DFT results

2H-AlN, S_N–V_Al pair, charge +1, spin 3/2, about Cs symmetry, nucleus: Al with 4 N at 1.88 to 1.90 Å, 1.88 Å from the atom with the most spin by HSE06 (remark: the ground state is unsure) → ²⁷Al quadrupolar coupling constant 3.54 MHz, asymmetry parameter of the electric-field-gradient (EFG) tensor 0.09, site spin magnetisation (Voronoi-cell integration) -0.004 electrons, N_s↑ − N_s↓ in the atom's PAW sphere -0.003 electrons, p contribution to the site's PAW-sphere spin magnetisation -0.006 electrons, d contribution to the site's PAW-sphere spin magnetisation 0.003 electrons